optB88-vdW gives ZnHgO2 in No. 166 (under biaxial strain of -2.4% in the (10-10) plane, other dimensions fixed) (remark: doubtful) a harmonic average of the effective mass of holes over crystal directions of 1.212 m_e.

DFT-PBEsol predicts that LuGaO3 in No. 160 (using the GaInO3 cell parameters) has a harmonic average of the effective mass of holes over crystal directions of 1.859 m_e.

AM05 predicts that LiAgIn2Se4 in I-4 (+2% biaxial strain in the (100) plane, other dimensions held) has a harmonic average of the effective mass of holes over crystal directions of 0.346 m_e.

LDA (VWN) predicts that PtSnS4 in No. 10 has a harmonic average of the effective mass of holes over crystal directions of 0.882 m_e.

LAK gives AlZnNO in No. 26 (remark: doubtful) a harmonic average of the effective mass of holes over crystal directions of 1.020 m_e.

DFT-r2SCAN predicts that PbGe3O8 in C2/m (-1.6% uniaxial strain along [010]) has a harmonic average of the effective mass of holes over crystal directions of 1.451 m_e, a strain energy Es of 3.158 meV per atom and an applied uniaxial stress (σ > 0 for tension) of -5.963 GPa.

DFT-PBEsol predicts that MgSnO2 in No. 11 has a harmonic average of the effective mass of holes over crystal directions of 1.197 m_e.

r2SCAN+D4 predicts that C4OS5 in No. 7 (under 8 GPa pressure) has a harmonic average of the effective mass of holes over crystal directions of 1.236 m_e.

vdW-DF-cx gives C6NH6Br3 in No. 11 (remark: doubtful) a harmonic average of the effective mass of holes over crystal directions of 2.078 m_e.

r2SCAN+D3(BJ)-ATM gives V2MgCaO7 in No. 5 (remark: doubtful) a harmonic average of the effective mass of holes over crystal directions of 4.238 m_e.

OFR2 gives Rb2MoOCl5 in I4mm (+2% biaxial strain in the (110) plane) (remark: doubtful) a harmonic average of the effective mass of holes over crystal directions of 2.390 m_e.

DFT-PBEsol gives Sc2Se3 in R-3 a harmonic average of the effective mass of holes over crystal directions of 0.287 m_e.

SCC-DFTB+LJ (tight binding) gives C20H8S2 in P21/c (remark: doubtful) a harmonic average of the effective mass of holes over crystal directions of 8.853 m_e.

DFT-r2SCAN gives GaAlRb2S4 in No. 5 (remark: doubtful: this method may have relaxed the cell to another structure than the given one) a harmonic average of the effective mass of holes over crystal directions of 2.633 m_e.

r2SCAN-L gives PtSrH4 in No. 71 ([001], [100] shear strain component = +1.12%) a harmonic average of the effective mass of holes over crystal directions of 0.512 m_e, a strain energy Es of 0.094 meV per atom and a stress in shear of 0.135 GPa.

rev-vdW-DF2 predicts that Al2B2N3As in No. 44 has a harmonic average of the effective mass of holes over crystal directions of 0.503 m_e.

vdW-DF-cx predicts that C12H36Cl12O6S6Tc3 in No. 2 (remark: doubtful) has a harmonic average of the effective mass of holes over crystal directions of 7.135 m_e.

DFT-PBEsol predicts that In3Y2LaSe6 in No. 15 has a harmonic average of the effective mass of holes over crystal directions of 0.214 m_e and a relative energy vs. the C2/m ordering with 67% heteroatomic pairs of 0.116 meV per atom.

DFT-r2SCAN predicts that Ga4AlAs5 in I-4 (+0.5% biaxial strain in the (001) plane) has a harmonic average of the effective mass of holes over crystal directions of 0.170 m_e, a strain energy Es of 0.383 meV per atom and an avg. in-plane stress (+ = tension) of 0.609 GPa.

rVV10 predicts that C8H6N2O2Se4 in No. 2 has a harmonic average of the effective mass of holes over crystal directions of 0.418 m_e.

DFT-HSE06 gives MnZn3Te2Se2 in Cmm2 (remark: not the ground state) a harmonic average of the effective mass of holes over crystal directions of 0.316 m_e and a largest on-site spin moment of 4.423 μ_B.

DFT-r2SCAN gives AlGaIn3Sb5 in No. 44 a harmonic average of the effective mass of holes over crystal directions of 0.060 m_e.

LAK predicts that LiHTe in Pmc21 (+0.75% biaxial strain in the (100) plane) has a harmonic average of the effective mass of holes over crystal directions of 0.630 m_e.

DFT-PBEsol predicts that NiPtTi2Si2 in No. 160 has a harmonic average of the effective mass of holes over crystal directions of 1.240 m_e, a Voigt–Reuss–Hill shear modulus of 82.67 GPa, a VRH-averaged elastic modulus E of 214.0 GPa, an elastic modulus C11 of 287.1 GPa and an elastic modulus C12 of 120.9 GPa.